[DFT (PBEsol)] BaSrAuGa (R3m): bulk elastic modulus = 18 GPa
[HSE06 hybrid DFT] NaLi2Ag3C6 (R32, rhombohedral): average volume per atom = 18.6 Å³ per atom